Calculated properties

Compound; Symmetry; Functional; Remark; Energy of mixing from Ta5W4Ru and Ta5W4Co in the P4/mmm structure [meV/atom]
Ta10W8CoRu; I4/mmm; vdW-DF2; doubtful: it includes the strain energy of another functional's geometry; 5.229